When rhombohedral gallium trifluoride is calculated with PET-OMAD-S (machine-learned potential), the single-crystal elastic constant C44 is 62.37 GPa, the Poisson's ratio (Hill) is 0.064, the polycrystalline longitudinal elastic wave velocity v<sub>l</sub> is 4.615 km/s, the speed of sound (shear waves, polycrystal) is 3.151 km/s and the θ<sub>D</sub>^el is 448.4 K.

When ordered W<sub>0.5</sub>Mo<sub>0.5</sub>N in P3m1 is calculated with PET-OMat-S (machine-learned potential), the single-crystal elastic constant C44 is 43.68 GPa, the Poisson's ratio (Hill) is 0.390, the polycrystalline longitudinal elastic wave velocity v<sub>l</sub> is 5.821 km/s, the speed of sound (shear waves, polycrystal) is 2.472 km/s and the θ<sub>D</sub>^el is 364.8 K.

When lithium iodate in P6<sub>3</sub> is calculated with PET-OMAD-S (machine-learned potential), the single-crystal elastic constant C44 is 33.42 GPa, the Poisson's ratio (Hill) is 0.190, the polycrystalline longitudinal elastic wave velocity v<sub>l</sub> is 4.065 km/s, the speed of sound (shear waves, polycrystal) is 2.515 km/s and the θ<sub>D</sub>^el is 354.6 K. In experiments on it, the C44 is 18 GPa (α, hexagonal, single crystal, 293 K, ultrasonic), the Poisson's ratio is 0.23, the longitudinal speed of sound is 3.735 km/s (hexagonal, 293 K, Hill average from single-crystal elastic constants, ultrasonic pulse), the transverse speed of sound is 2.24 km/s (hexagonal, 298 K, Hill average of measured adiabatic single-crystal elastic constants) and the Debye temperature is 311.2 K (hexagonal, 298 K, from elastic constants, Hill average of measured adiabatic single-crystal elastic constants).

When B1 cesium iodide is calculated with PBEsol, the single-crystal elastic constant C44 is 2.13 GPa, the Poisson's ratio (Hill) is 0.307, the polycrystalline longitudinal elastic wave velocity v<sub>l</sub> is 2.035 km/s, the speed of sound (shear waves, polycrystal) is 1.074 km/s and the θ<sub>D</sub>^el is 93.50 K. In the lab, CsI (CsCl structure, Pm-3m) shows a transverse speed of sound of 1.267 km/s (polycrystal, derived from elastic constants and density, VRH average) and a Debye temperature of 128 K (calorimetric, near 0 K, low-temperature specific heat). In the lab, CsI (CsCl type, Pm-3m) shows a Poisson's ratio of 0.26 and a longitudinal speed of sound of 2.225 km/s (286 K, Hill average of single-crystal elastic constants, ultrasonic pulse).

When CdBeSSe in P3m1 is calculated with PET-OMAD-S (machine-learned potential), the single-crystal elastic constant C44 is 24.83 GPa, the Poisson's ratio (Hill) is 0.323, the polycrystalline longitudinal elastic wave velocity v<sub>l</sub> is 4.525 km/s, the speed of sound (shear waves, polycrystal) is 2.316 km/s and the θ<sub>D</sub>^el is 281.9 K.

We ran PET-MAD-S 1.6 (machine-learned potential) on Ta<sub>2</sub>NbN<sub>3</sub> in P-6m2 and found that its single-crystal elastic constant C44 is 209.8 GPa, its Poisson's ratio (Hill) is 0.184, its polycrystalline longitudinal elastic wave velocity v<sub>l</sub> is 6.688 km/s, its speed of sound (shear waves, polycrystal) is 4.162 km/s and its θ<sub>D</sub>^el is 618.1 K.

We ran PET-OMAD-S (machine-learned potential) on NbC in P63/mmc and found that its single-crystal elastic constant C44 is 112.1 GPa, its Poisson's ratio (Hill) is 0.278, its polycrystalline longitudinal elastic wave velocity v<sub>l</sub> is 7.785 km/s, its speed of sound (shear waves, polycrystal) is 4.314 km/s and its θ<sub>D</sub>^el is 644.4 K. As measured, NbC (NaCl type, Fm-3m) has a Debye temperature of 637 K (298 K, diffraction, X-ray Debye-Waller factors). As measured, NbC (fcc, Fm-3m) has a Poisson's ratio of 0.21.

When Pb<sub>2</sub>SnSe<sub>3</sub> in I4/mmm is calculated with PBEsol, the single-crystal elastic constant C44 is 17.44 GPa, the Poisson's ratio (Hill) is 0.263, the polycrystalline longitudinal elastic wave velocity v<sub>l</sub> is 3.515 km/s, the speed of sound (shear waves, polycrystal) is 1.993 km/s and the θ<sub>D</sub>^el is 218.1 K.